| compound | symmetry | case | theory | remark | result |
|---|---|---|---|---|---|
| delta′-dititanium nitride | - | -0.75% (001) biaxial strain | DFT-PBEsol | - | electronic DOS in a window of about ±0.2 eV centered on the Fermi energy 0.401 states/eV per atom; E(ε) − E(0) 2.235 meV/atom; direction-averaged in-plane stress σip (positive for tension) -3.817 GPa |
| Ni3Cu5 | Cm | +2.25% biaxial strain in the (001) plane | DFT-PBEsol | - | E(ε) − E(0) 7.487 meV/atom; direction-averaged in-plane stress σip (positive for tension) 4.619 GPa |
| Ga3V3N8 | Pm, no. 6 | - | DFT-HSE06 | - | theoretical VBM–CBM gap 1.50 eV |
| Zr2Ti3N5 | I4/mmm, no. 139 | +0.75% (001) biaxial strain | DFT-PBEsol | - | cell volume per atom 10.6 A^3/atom |
| TaW4 | Fmmm | - | DFT-PBE | doubtful: it includes the strain energy of another functional's geometry | formation energy -0.04 eV atom⁻¹ |
| HfZrS2Se2 | - | two-dimensional (2D) nanosheet, isotropic in-plane strain of +1.5% | PBE0@PBE | - | theoretical VBM–CBM gap 2.46 eV |
| BeNi | Pm-3m, no. 221 | - | DFT-PBE | - | cell volume per atom 8.9 A^3/atom |
| Ga2AlPAs2 | Imm2, no. 44 | - | DFT-PBE | - | cell volume per atom 22.7 A^3/atom |
| NiCo2Se4 | Fd-3m | on the lattice of NiCo2S4 | DFT-r2SCAN | - | electronic DOS in a window of about ±0.4 eV centered on the Fermi energy 0.334 states/eV per atom |
| face-centered cubic gold | - | - | WC | - | electronic DOS in a window of about ±0.2 eV centered on the Fermi energy 0.295 states/eV per atom; avg. Fermi velocity vF 13.14 10⁵ m/s |
| CoAl3 | P4/mmm | +2.4% biaxial strain in the (001) plane, other dimensions held | MEAM (force field) | - | lowest optical-branch frequency at the BZ center (negative for an imaginary mode) 117.5 cm-1 |
| Ti2NbVN4 | C2/m, no. 12 | - | DFT-PBE | - | electronic DOS in a window of about ±0.2 eV centered on the Fermi energy 0.476 states/eV per atom |
| NbRuCoAl | P4mm, no. 99 | - | DFT-r2SCAN | - | electronic DOS in a window of about ±0.2 eV centered on the Fermi energy 0.667 states/eV per atom; avg. Fermi velocity vF 3.052 10⁵ m/s |
| In6Al2N7Sb | Cm, no. 8 | - | DFT-PBE | - | formation energy 0.01 eV atom⁻¹ |
| GeHfO4 | P312 | - | DFT-PBEsol | doubtful | hole effective mass (harmonic mean over directions) 2.808 m0 |
| Pt2MnGa | Fm-3m, no. 225 | in the unit cell of Co2MnGa | DFT-PBE | - | total magnetic moment per atom 0.91 μB/atom |